DFT results

[r²SCAN] HfTi2Sb in Cmcm: average volume per atom = 19.6 Å³ per atom
[r²SCAN+rVV10] FeP₄ in C222₁: ΔEf = -0.35 eV per atom
[r²SCAN] Ca₃AuGe₃ in Pmmn: bulk modulus B0 = 56 GPa
[Meep, on r²SCAN] antiperovskite Co₃InN: ER of the wire-grid polarizer (WGP) at 365 nm = 28.7 dB, WGP transmittance at 365 nm = 65 %
[r²SCAN] Tb3Mn2Co7 in R-3m: modulus of elasticity in shear = 34 GPa, Young's modulus = 94 GPa
[r²SCAN] CaSiO₃ in C2/c: lattice thermal conductivity κa at 300 K from r2SCAN BTE calculations = 3.09 W/(m K), κL along b at 300 K (r2SCAN, phonon BTE) = 2.58 W/(m K), κL,c(300 K) from DFT (r2SCAN) + phonon BTE = 5.59 W/(m K), phonon MFP at 50% of cumulative κL at 300 K from the Boltzmann transport equation with r2SCAN = 4.8 nm, isotropic average of the lattice thermal conductivity tensor at 300 K without isotopic disorder (phonon Boltzmann equation, r2SCAN meta-GGA) = 3.80 W/(m K), relative weight of four-phonon processes in the scattering of heat-conducting phonons at 300 K (r2SCAN Boltzmann transport) = 15.5 %; vs observed: CaSiO3 (wollastonite, P-1): thermal conductivity 2.5 W/(m K), thermal conductivity 2.6 W/(m K) (ceramic)
[r²SCAN] Li₂MgCdP₂ in I4̄2d, temperature: 300: κL,c(300 K) from DFT (r2SCAN) + phonon BTE = 2.92 W/(m K)
[r²SCAN, with independent particles] Dy₃Ga₄ in Immm: extinction coefficient k of the film at 193 nm = 2.46, n (film, λ = 193 nm) = 1.42, thickness for OD 3 at 193 nm = 44 nm
[the Boltzmann equation for a metal (on r²SCAN's electron-phonon coupling, with PBEsol's spin-orbit correction)] CdPb₂As₂ in R3̄m: r2SCAN electron mean free path at 300 K, including any spin-orbit correction = 3.4 nm, resistivity due to electron-phonon scattering at 300 K = 87.95 μΩ cm, r2SCAN square-wire resistivity ρ (w = 8 nm, T = 300 K, any SOC correction included) = 113.8 μΩ cm, τ_Drude (300 K, r2SCAN, SOC-corrected where applicable) = 4.3 fs, resistivity along the most resistive direction divided by that along the least resistive (r²SCAN, any spin-orbit correction included) = 1.05, ρph(300 K) along the best-conducting direction (r2SCAN, SOC-corrected where applicable) = 86.68 μΩ cm
[r²SCAN+U] Ni₅ZrO₄(BO₃)₂ in Pnma: bulk modulus B0 = 177 GPa
[Boltzmann equation in r²SCAN+rVV10] NaCuTiS3 in Pnma: ratio of coherence conductivity κc to total lattice thermal conductivity κL at 300 K (BTE with the r2SCAN functional) = 17.00 %, r2SCAN+vdW average phonon linewidth-to-frequency ratio at 300 K = 5.6 %
[r²SCAN+rVV10] BaZr₄Te₈ in R3̄m: computed band gap Eg = 0.00 eV
[GGA-PBEsol] Zr3Ni3Sb4 in I-43d: magnetization M = 0.00 μB per atom
[r²SCAN] cubic Laves phase MgCu₂: ħω_p (r²SCAN) = 7.74 eV, ρ(300 K) for 8 nm × 8 nm wire from r2SCAN = 14.8 μΩ cm, Ziman resistivity ρe-ph at T = 77 K (r²SCAN) = 0.71 μΩ cm, Drude momentum relaxation time at T = 300 K calculated with r²SCAN = 17.5 fs, phonon-limited temperature coefficient of resistivity α (r2SCAN, 300 K) = 0.365 % per K, ratio of the largest to the smallest principal resistivity calculated with r2SCAN = 1.00
[r²SCAN] Rb₂Ag₃In in Pmma: bulk modulus B0 = 26 GPa
[r²SCAN] MnPt₇ in P4/mmm: theoretical density = 19.50 g/cc, decomposition energy (negative if stable) = 17 meV atom⁻¹, cohesive energy per atom = 5.61 eV per atom, total DOS at the Fermi energy = 1.24 per eV per atom